Calculated properties

1. ZrTaC2 (P3m1): DFT (PBE) near-Fermi-level density of states (DOS, window half-width ≈ 0.4 eV) 0.268 states/eV per atom, configurational energy (P-3m1 ordering taken as zero) -24.70 meV/atom
2. cubic MnTi2O4, +2% uniaxial strain along [001]: DFT (PBEsol) near-Fermi-level density of states (DOS, window half-width ≈ 0.4 eV) 0.519 states/eV per atom, degree of spin polarisation around EF -34.68 %, largest local spin magnetic moment μ_spin 4.083 μ_B, E(ε) − E(0) 1.328 meV/atom, axial stress under uniaxial loading (tensile positive) 2.181 GPa
3. Ge6Si5C (P3m1), -2.4% biaxial strain in the (11-20) plane, other dimensions held: GFN1-xTB (tight binding) near-Fermi-level density of states (DOS, window half-width ≈ 0.4 eV) 0.148 states/eV per atom
4. orthorhombic dinickel germanide, +0.75% biaxial strain in the (010) plane: DFT (PBE) near-Fermi-level density of states (DOS, window half-width ≈ 0.4 eV) 0.490 states/eV per atom, E(ε) − E(0) 0.727 meV/atom, mean in-plane normal stress in the tension-positive convention 1.417 GPa
5. GeSi9C2 (P3m1), +2.25% biaxial strain in the (0001) plane, other dimensions held: optB86b-vdW near-Fermi-level density of states (DOS, window half-width ≈ 0.4 eV) 0.078 states/eV per atom
6. IrCo6 (Cmcm): vdW-DF-cx near-Fermi-level density of states (DOS, window half-width ≈ 0.4 eV) 1.383 states/eV per atom, degree of spin polarisation around EF -35.13 %, largest local spin magnetic moment μ_spin 1.664 μ_B
7. CoNb3S6 (P6322), +3% biaxial strain in the (0001) plane: DFT (LDA) near-Fermi-level density of states (DOS, window half-width ≈ 0.4 eV) 0.534 states/eV per atom
8. Ni8In3Bi (P-6m2): DFT (r2SCAN) near-Fermi-level density of states (DOS, window half-width ≈ 0.4 eV) 0.711 states/eV per atom
9. CaMg9Co2 (P6/mmm), -0.8% uniaxial strain along [1-100]: DFT (PBE) near-Fermi-level density of states (DOS, window half-width ≈ 0.4 eV) 0.750 states/eV per atom, E(ε) − E(0) -0.015 meV/atom, axial stress under uniaxial loading (tensile positive) -0.282 GPa
10. CuMnSb (I-4m2): WC (remark: doubtful: the average over energy may be far from the value at the Fermi level itself, and can even change the other way) near-Fermi-level density of states (DOS, window half-width ≈ 0.4 eV) 0.382 states/eV per atom
11. Hf5NbC6 (C2/m), +2% biaxial strain in the (001) plane: RPBE near-Fermi-level density of states (DOS, window half-width ≈ 0.4 eV) 0.188 states/eV per atom
12. Ga5AlN5Sb (P3m1): DFT (PBEsol) near-Fermi-level density of states (DOS, window half-width ≈ 0.4 eV) 0.114 states/eV per atom